Computed values

Q: What does DFT-HSE06 give for Sr3Ga3N5(010) surface [P-1] (terminated by N over Sr, from the bulk band edges)?
A: The E_vac − E_CBM is 1.23 eV.

Task: estimate the r²SCAN+rVV10 result for the V_Mo (q = 0) defect in epsilon-MoO3 (Mo-rich conditions).
Answer: change in total magnetic moment 0.0 Bohr magnetons

Q: What does DFT-r2SCAN give for the (11-20) surface of Tl3AsO4 [P63] (ending in Tl over TlO, from the bulk band edges)?
A: The E_vac − E_CBM is 2.64 eV.

Q: What does DFT-r2SCAN give for the (110) surface of ZnAlON [Pmc21] (ending in ZnAlON over ZnAlON, from the bulk band edges)?
A: The E_vac − E_CBM is 3.42 eV.